Relaxed structures from a DFT study of In on Cd's site at the Te core of the 30° Shockley partial in CdTe (F-43m)

They can include metastable forms and reference structures, such as a clean host or a free molecule. Learned potentials proposed many of the starting structures, and made any amorphous part.

The defect in the dipole's cell (Cd287InTe288, charge +1), relaxed in r2SCAN:
576
Lattice="24.8616 -22.7179 1.0841 23.4425 22.7179 -1.3517 0 0 18.5481" pbc="T T T"
Cd 33.184 11.871 -0.669
Te 30.525 10.891 -0.554
Cd 17.087 11.757 -0.554
Te 17.123 14.619 -0.552
Te 27.889 7.089 -0.458
Cd 22.483 7.994 -0.451
Cd 30.544 8.063 -0.531
Te 22.476 10.839 -0.49
Cd 25.151 11.799 -0.492
Te 25.175 14.639 -0.465
Cd 19.815 15.555 -0.474
Cd 27.85 15.611 -0.508
Cd 27.959 4.258 -0.361
Te 19.88 18.407 -0.391
Te 27.902 18.444 -0.42
Cd 22.576 19.373 -0.371
Te 30.876 -0.511 -0.132
Cd 17.506 0.389 -0.058
Cd 25.524 0.471 -0.139
Cd 33.486 0.515 -0.133
Te 20.372 -4.267 0.132
Cd 31.105 -3.35 0.108
Cd 23.038 -3.31 0.061
Te 36.621 -4.211 0.203
Cd 36.601 -7.098 0.322
Te 17.787 -8.052 0.358
In 15.063 -3.323 0.359
Cd 12.437 -7.129 0.608
Cd 39.33 -3.387 0.607
Te 9.749 -8.024 0.728
Te 12.415 -4.289 0.678
Cd 7.132 -3.276 0.85
Te 39.592 -0.507 0.911
Te 47.588 -0.5 0.857
Cd 44.942 0.467 0.918
Te 7.235 -0.448 0.966
Cd 4.594 0.504 1.087
Te 4.871 3.334 1.327
Cd 7.589 4.26 1.338
Cd 39.953 4.373 1.323
Te 7.654 7.109 1.441
Te 39.931 7.177 1.408
Cd 37.233 0.757 1.567
Te 13.124 3.178 1.6
Te 37.251 3.512 1.635
Cd 10.369 7.981 1.556
Cd 34.537 8.127 1.625
Te 34.534 10.94 1.641
Cd 13.07 11.785 1.641
Te 15.764 7.031 1.734
Cd 15.785 4.172 1.795
Te 31.901 7.116 1.783
Cd 18.443 7.975 1.82
Te 18.444 10.831 1.771
Te 26.505 10.865 1.825
Cd 21.125 11.775 1.825
Cd 29.173 11.831 1.77
Te 21.156 14.623 1.844
Te 29.185 14.662 1.803
Te 21.265 3.301 1.934
Cd 31.936 4.295 1.866
Te 23.859 7.079 1.874
Cd 26.527 8.03 1.858
Cd 23.839 15.582 1.857
Te 23.899 18.423 1.941
Cd 26.583 19.402 1.907
Cd 13.541 0.341 2.019
Te 29.31 3.293 1.964
Cd 23.934 4.243 1.966
Te 26.875 -0.491 2.189
Te 34.869 -0.504 2.198
Cd 21.531 0.481 2.179
Cd 29.524 0.468 2.171
Te 18.882 -0.478 2.271
Cd 24.402 -18.447 2.443
Te 24.386 -4.259 2.387
Te 32.496 -4.268 2.442
Cd 19.066 -3.288 2.449
Cd 27.058 -3.324 2.375
Te 21.715 -19.421 2.515
Te 24.474 -15.61 2.531
Cd 27.162 -14.66 2.503
Te 27.181 -11.817 2.527
Cd 29.868 -10.887 2.541
Te 29.855 -8.037 2.496
Cd 24.471 -7.094 2.488
Cd 35.186 -3.374 2.486
Cd 19.179 -14.625 2.627
Te 35.247 -11.869 2.622
Cd 21.834 -10.866 2.573
Te 21.796 -8.035 2.551
Cd 32.543 -7.13 2.55
Te 19.154 -11.804 2.675
Te 37.947 -8.057 2.654
Cd 16.425 -7.153 2.674
Te 16.395 -4.296 2.654
Cd 13.775 -10.871 2.848
Cd 40.644 -7.159 2.849
Te 13.756 -8.049 2.924
Te 40.699 -4.291 2.924
Cd 43.414 -3.369 3.014
Cd 8.411 -7.084 3.061
Te 8.456 -4.262 3.139
Cd 11.121 -3.264 3.082
Te 43.593 -0.519 3.226
Cd 40.983 0.511 3.236
Cd 8.553 0.545 3.273
Te 3.269 -0.475 3.399
Te 11.17 -0.472 3.36
Cd 0.619 0.48 3.452
Te 41.185 3.316 3.625
Te 8.949 3.346 3.661
Cd 38.592 8.112 3.74
Cd 11.717 4.172 3.862
Te 11.704 7.037 3.892
Te 35.904 7.213 3.933
Cd 35.856 4.417 3.967
Cd 14.398 7.953 4.048
Te 14.409 10.826 3.972
Cd 33.177 11.862 3.971
Cd 30.541 8.058 4.105
Te 22.48 10.851 4.148
Te 30.519 10.884 4.083
Cd 17.092 11.762 4.086
Cd 25.156 11.805 4.146
Te 17.126 14.623 4.086
Cd 27.852 15.614 4.13
Te 17.218 3.283 4.15
Te 33.286 3.32 4.192
Cd 19.889 4.228 4.246
Te 19.819 7.071 4.152
Te 27.886 7.086 4.178
Cd 22.495 8.009 4.19
Te 25.176 14.643 4.171
Cd 19.818 15.556 4.164
Te 19.881 18.407 4.247
Te 27.908 18.447 4.211
Te 25.303 3.297 4.296
Cd 27.956 4.256 4.274
Cd 22.577 19.372 4.267
Te 14.907 -0.495 4.496
Te 22.876 -0.481 4.506
Te 30.875 -0.509 4.505
Cd 25.529 0.472 4.498
Cd 33.486 0.515 4.505
Cd 17.53 0.483 4.599
Cd 28.408 -18.443 4.736
Te 28.423 -4.264 4.705
Cd 23.031 -3.309 4.698
Cd 31.103 -3.348 4.744
Te 25.712 -19.405 4.756
Cd 20.43 -18.437 4.842
Te 28.491 -15.6 4.819
Cd 31.191 -14.672 4.849
Cd 25.84 -10.876 4.845
Te 25.813 -8.035 4.812
Cd 28.493 -7.108 4.808
Te 20.367 -4.263 4.776
Te 36.621 -4.213 4.84
Te 20.473 -15.608 4.938
Cd 23.157 -14.653 4.855
Te 23.159 -11.818 4.89
Te 31.216 -11.82 4.863
Cd 33.917 -10.921 4.942
Te 33.917 -8.05 4.877
Cd 20.448 -7.092 4.868
Cd 17.807 -10.864 4.998
Te 17.778 -8.039 4.995
Cd 36.6 -7.1 4.957
Cd 15.001 -3.25 5.001
Te 15.127 -11.791 5.155
Cd 39.331 -3.388 5.244
Cd 12.412 -7.108 5.268
Te 9.735 -8.038 5.371
Te 12.397 -4.298 5.364
Cd 7.146 -3.287 5.476
Te 39.593 -0.508 5.548
Te 47.585 -0.5 5.495
Te 7.249 -0.455 5.598
Cd 44.939 0.468 5.556
Cd 4.608 0.502 5.725
Cd 12.507 0.318 5.855
Te 4.884 3.332 5.962
Cd 7.609 4.252 5.996
Cd 39.954 4.374 5.96
Te 39.932 7.177 6.045
Te 7.662 7.103 6.085
Cd 37.233 0.757 6.203
Te 13.039 3.174 6.181
Cd 10.384 7.957 6.232
Te 37.252 3.513 6.272
Cd 34.537 8.125 6.262
Te 34.534 10.936 6.278
Cd 13.066 11.79 6.278
Cd 15.749 4.086 6.444
Te 15.741 6.975 6.375
Te 31.899 7.114 6.421
Te 18.436 10.815 6.409
Cd 29.171 11.828 6.407
Te 29.177 14.656 6.441
Cd 31.934 4.293 6.504
Te 23.864 7.08 6.512
Cd 18.412 7.954 6.461
Cd 26.531 8.03 6.496
Te 26.504 10.864 6.463
Cd 21.117 11.767 6.464
Te 21.154 14.617 6.482
Cd 23.836 15.579 6.494
Cd 26.588 19.398 6.542
Te 21.277 3.302 6.578
Te 29.309 3.292 6.6
Cd 23.942 4.244 6.607
Te 23.901 18.421 6.577
Te 26.874 -0.491 6.829
Te 34.869 -0.504 6.834
Cd 21.528 0.478 6.811
Cd 29.523 0.467 6.81
Te 18.889 -0.477 6.896
Te 24.381 -4.256 7.026
Cd 27.053 -3.325 7.013
Cd 24.399 -18.446 7.08
Cd 27.16 -14.658 7.138
Te 29.854 -8.035 7.132
Cd 24.461 -7.091 7.126
Te 32.495 -4.266 7.077
Cd 35.186 -3.374 7.122
Cd 19.002 -3.3 7.084
Te 21.713 -19.421 7.153
Te 24.473 -15.609 7.167
Te 27.179 -11.815 7.163
Cd 21.828 -10.858 7.211
Cd 29.867 -10.885 7.176
Te 21.786 -8.028 7.191
Cd 32.542 -7.127 7.181
Cd 19.178 -14.617 7.264
Te 35.25 -11.885 7.269
Te 19.149 -11.797 7.311
Te 37.946 -8.054 7.291
Cd 16.419 -7.084 7.312
Te 16.366 -4.275 7.269
Cd 13.773 -10.861 7.486
Cd 40.644 -7.158 7.486
Te 13.761 -8.048 7.56
Te 40.699 -4.29 7.561
Cd 8.401 -7.083 7.701
Cd 43.414 -3.369 7.652
Cd 11.078 -3.219 7.685
Te 8.428 -4.267 7.788
Te 43.593 -0.519 7.865
Cd 8.647 0.433 7.911
Cd 40.983 0.512 7.873
Te 3.271 -0.478 8.031
Cd 0.621 0.479 8.086
Te 11.235 -0.49 8.168
Te 8.933 3.283 8.31
Te 41.185 3.317 8.262
Cd 38.591 8.112 8.376
Cd 11.7 4.042 8.52
Te 11.712 6.952 8.547
Cd 35.855 4.415 8.604
Te 35.904 7.211 8.571
Te 14.404 10.819 8.605
Cd 33.176 11.862 8.605
Cd 14.38 7.947 8.672
Cd 30.542 8.057 8.743
Te 30.518 10.883 8.72
Cd 17.088 11.759 8.72
Te 17.124 14.621 8.723
Te 17.203 3.234 8.79
Te 33.285 3.319 8.829
Te 19.814 7.059 8.783
Te 27.887 7.086 8.816
Cd 22.49 8.002 8.824
Te 22.478 10.846 8.784
Cd 25.153 11.801 8.782
Te 25.173 14.64 8.809
Cd 19.817 15.556 8.8
Cd 27.847 15.611 8.766
Te 25.307 3.297 8.936
Cd 19.857 4.212 8.872
Cd 27.959 4.255 8.913
Te 19.883 18.407 8.884
Te 27.898 18.443 8.854
Cd 22.58 19.373 8.903
Te 14.872 -0.563 8.977
Te 22.871 -0.479 9.146
Te 30.876 -0.511 9.143
Cd 25.523 0.471 9.136
Cd 33.486 0.514 9.141
Cd 17.45 0.387 9.22
Te 28.42 -4.265 9.343
Cd 23.021 -3.309 9.338
Te 25.713 -19.406 9.39
Cd 28.409 -18.445 9.365
Te 25.81 -8.034 9.447
Cd 28.491 -7.109 9.445
Te 20.359 -4.252 9.41
Cd 31.101 -3.351 9.382
Cd 20.429 -18.434 9.479
Te 28.489 -15.601 9.453
Cd 23.156 -14.651 9.492
Cd 31.184 -14.667 9.48
Te 23.157 -11.816 9.525
Te 31.215 -11.815 9.497
Cd 25.839 -10.875 9.482
Te 33.916 -8.039 9.511
Cd 20.433 -7.078 9.508
Te 36.621 -4.211 9.477
Te 20.472 -15.605 9.574
Cd 17.803 -10.853 9.634
Cd 33.912 -10.905 9.569
Te 17.767 -8.032 9.628
Cd 36.602 -7.098 9.596
Cd 15.052 -3.248 9.644
Te 15.126 -11.792 9.791
Cd 12.41 -7.084 9.889
Cd 39.331 -3.387 9.881
Te 9.738 -8.04 10.003
Te 12.409 -4.287 9.97
Cd 7.132 -3.282 10.123
Te 47.59 -0.5 10.133
Te 7.235 -0.451 10.242
Te 39.592 -0.507 10.185
Cd 44.944 0.467 10.193
Cd 4.597 0.501 10.362
Te 4.872 3.333 10.6
Cd 7.591 4.256 10.608
Cd 39.953 4.373 10.597
Te 7.656 7.107 10.714
Te 39.931 7.177 10.681
Cd 37.233 0.757 10.842
Cd 10.371 7.984 10.823
Te 13.12 3.182 10.886
Te 37.251 3.512 10.909
Cd 34.536 8.123 10.899
Te 34.532 10.934 10.914
Cd 13.071 11.786 10.915
Te 15.765 7.04 11.008
Te 18.445 10.836 11.046
Cd 29.171 11.83 11.043
Cd 15.776 4.179 11.051
Cd 31.934 4.292 11.141
Te 23.86 7.079 11.149
Te 31.899 7.113 11.058
Cd 18.444 7.98 11.093
Cd 26.528 8.03 11.132
Te 26.503 10.864 11.1
Cd 21.127 11.778 11.1
Te 21.157 14.626 11.119
Te 29.18 14.66 11.078
Cd 23.84 15.583 11.132
Te 21.268 3.303 11.208
Te 29.309 3.291 11.239
Cd 23.935 4.242 11.241
Te 23.901 18.424 11.217
Cd 26.587 19.402 11.184
Cd 13.596 0.32 11.265
Cd 21.517 0.48 11.448
Cd 29.522 0.466 11.446
Te 18.878 -0.485 11.529
Te 26.873 -0.492 11.465
Te 34.869 -0.504 11.472
Cd 24.402 -18.447 11.715
Te 24.376 -4.257 11.664
Te 32.496 -4.268 11.714
Cd 19.015 -3.303 11.731
Cd 27.049 -3.326 11.651
Te 21.715 -19.421 11.788
Te 24.475 -15.61 11.803
Cd 27.163 -14.66 11.776
Te 27.181 -11.817 11.799
Cd 21.827 -10.858 11.846
Cd 29.868 -10.887 11.814
Te 21.784 -8.028 11.822
Te 29.854 -8.037 11.768
Cd 24.46 -7.091 11.762
Cd 32.543 -7.131 11.823
Cd 35.186 -3.374 11.759
Cd 19.176 -14.615 11.901
Te 35.248 -11.867 11.894
Te 19.147 -11.794 11.946
Te 37.948 -8.056 11.929
Te 16.377 -4.287 11.935
Cd 16.418 -7.101 11.953
Cd 13.771 -10.865 12.119
Cd 40.645 -7.159 12.123
Te 13.756 -8.051 12.184
Te 40.7 -4.29 12.198
Cd 8.404 -7.081 12.325
Cd 43.415 -3.37 12.288
Cd 11.116 -3.282 12.305
Te 8.441 -4.262 12.423
Te 43.593 -0.519 12.5
Cd 8.569 0.54 12.542
Cd 40.983 0.511 12.51
Te 11.184 -0.476 12.594
Te 3.274 -0.475 12.677
Cd 0.623 0.478 12.727
Te 8.947 3.345 12.935
Te 41.185 3.316 12.899
Cd 38.592 8.109 13.013
Cd 11.71 4.19 13.125
Cd 35.856 4.415 13.241
Te 11.701 7.051 13.167
Te 35.903 7.212 13.208
Te 14.409 10.829 13.248
Cd 33.175 11.862 13.239
Cd 14.398 7.956 13.321
Te 17.215 3.288 13.414
Te 19.819 7.073 13.426
Cd 30.54 8.057 13.378
Te 22.481 10.852 13.422
Te 30.517 10.883 13.357
Cd 17.093 11.764 13.361
Cd 25.157 11.805 13.421
Te 17.126 14.625 13.361
Te 25.177 14.644 13.447
Cd 19.818 15.557 13.439
Cd 27.853 15.615 13.404
Te 33.286 3.319 13.467
Cd 19.886 4.23 13.513
Cd 27.955 4.254 13.549
Te 27.885 7.085 13.453
Cd 22.496 8.01 13.463
Te 19.881 18.408 13.522
Te 27.909 18.447 13.492
Cd 22.577 19.372 13.541
Te 25.301 3.296 13.572
Te 14.9 -0.475 13.797
Te 22.87 -0.484 13.778
Te 30.875 -0.51 13.78
Cd 17.529 0.485 13.833
Cd 25.523 0.469 13.772
Cd 33.486 0.514 13.779
Te 25.712 -19.405 14.029
Cd 28.409 -18.444 14.007
Te 28.423 -4.265 13.977
Cd 23.021 -3.312 13.979
Cd 31.103 -3.349 14.018
Cd 20.43 -18.437 14.114
Te 28.493 -15.601 14.092
Cd 23.157 -14.654 14.126
Cd 31.192 -14.673 14.121
Te 31.216 -11.82 14.136
Cd 25.84 -10.876 14.117
Te 25.812 -8.036 14.081
Te 33.918 -8.05 14.15
Cd 20.444 -7.091 14.146
Cd 28.492 -7.109 14.08
Te 20.356 -4.264 14.06
Te 36.621 -4.213 14.113
Te 20.473 -15.607 14.208
Te 23.158 -11.818 14.159
Cd 33.917 -10.92 14.214
Cd 36.6 -7.1 14.231
Cd 14.99 -3.243 14.199
Cd 17.805 -10.86 14.274
Te 17.771 -8.036 14.271
Te 15.127 -11.794 14.425
Cd 12.41 -7.105 14.506
Cd 39.331 -3.388 14.517
Te 9.734 -8.038 14.637
Te 12.397 -4.294 14.62
Cd 7.145 -3.285 14.756
Te 39.592 -0.508 14.821
Te 47.585 -0.5 14.769
Cd 44.94 0.467 14.829
Te 7.263 -0.453 14.876
Cd 4.619 0.501 15
Cd 12.452 0.329 15.079
Te 4.883 3.332 15.236
Cd 39.954 4.373 15.234
Cd 7.605 4.252 15.264
Te 39.932 7.176 15.319
Te 13.025 3.177 15.447
Te 7.661 7.103 15.36
Cd 37.233 0.757 15.478
Te 37.252 3.512 15.547
Cd 10.38 7.963 15.507
Cd 34.535 8.123 15.536
Te 15.74 6.97 15.65
Te 34.529 10.936 15.55
Cd 13.065 11.791 15.553
Cd 15.737 4.081 15.697
Te 31.898 7.115 15.695
Cd 18.411 7.95 15.734
Te 18.435 10.811 15.684
Te 26.506 10.865 15.737
Cd 21.116 11.764 15.739
Cd 29.174 11.83 15.681
Te 29.185 14.661 15.716
Cd 31.933 4.293 15.778
Te 23.862 7.078 15.786
Cd 26.53 8.03 15.771
Te 21.154 14.616 15.757
Cd 23.836 15.578 15.769
Cd 26.585 19.4 15.818
Te 21.27 3.297 15.85
Te 29.308 3.292 15.875
Cd 23.937 4.241 15.881
Te 23.9 18.421 15.853
Te 26.873 -0.492 16.102
Te 34.869 -0.504 16.109
Cd 21.528 0.474 16.083
Cd 29.522 0.467 16.084
Te 18.88 -0.481 16.153
Te 24.387 -4.26 16.297
Te 32.496 -4.266 16.35
Cd 27.058 -3.325 16.286
Te 21.714 -19.421 16.425
Cd 24.4 -18.447 16.352
Te 24.473 -15.61 16.439
Cd 27.16 -14.659 16.411
Te 27.18 -11.816 16.435
Cd 29.867 -10.886 16.448
Te 29.855 -8.036 16.404
Cd 24.469 -7.095 16.399
Cd 35.187 -3.374 16.396
Cd 19.025 -3.293 16.374
Cd 19.179 -14.625 16.537
Te 35.249 -11.881 16.544
Cd 21.834 -10.867 16.484
Te 21.794 -8.036 16.459
Cd 32.543 -7.128 16.455
Te 16.349 -4.3 16.547
Te 19.153 -11.803 16.581
Te 37.946 -8.054 16.566
Cd 16.419 -7.148 16.6
Cd 13.77 -10.878 16.754
Te 13.751 -8.058 16.813
Cd 40.643 -7.158 16.76
Te 40.698 -4.29 16.835
Cd 43.413 -3.368 16.925
Cd 11.076 -3.184 16.892
Cd 8.409 -7.081 16.964
Te 8.446 -4.261 17.07
Te 43.592 -0.519 17.138
Cd 40.982 0.511 17.147
Cd 8.652 0.438 17.19
Te 3.273 -0.477 17.304
Te 11.255 -0.474 17.441
Cd 0.622 0.48 17.359
Te 41.185 3.316 17.537
Te 8.927 3.286 17.584
Cd 38.591 8.11 17.651
Cd 11.689 4.052 17.78
Te 11.71 6.956 17.823
Te 35.903 7.212 17.845
Cd 35.856 4.416 17.878
Cd 14.381 7.943 17.946
Te 14.403 10.816 17.88
Te 17.182 3.213 18.061
Te 33.285 3.32 18.103
Cd 19.847 4.194 18.145
Te 19.807 7.044 18.057
Te 25.305 3.297 18.21
Te 14.899 -0.627 18.314
Te 22.869 -0.482 18.418
Cd 28.409 -18.445 18.639
Te 28.425 -4.265 18.615
Te 25.712 -19.405 18.665
Te 28.487 -15.601 18.727
Te 25.816 -8.037 18.72
Cd 28.496 -7.11 18.718
Cd 20.43 -18.439 18.753
Te 20.474 -15.609 18.847
Cd 23.159 -14.657 18.765
Cd 31.182 -14.666 18.754
Te 23.162 -11.821 18.799
Te 31.213 -11.815 18.772
Cd 25.843 -10.878 18.756
Cd 33.91 -10.904 18.845
Te 33.915 -8.039 18.786
Cd 20.457 -7.097 18.782
Cd 17.811 -10.88 18.91
Te 15.126 -11.792 19.063
